Computed values

When iron-niobium-phosphorus metallic glass (66 at.% Fe, 12 at.% Nb and 22 at.% P) is calculated with r²SCAN (remark: a learned potential made the glass), the dens. is 7.253 g/cc, the average coordination number is 12.1, the average bond length is 2.612 Å and the formation energy is -0.186 eV per atom.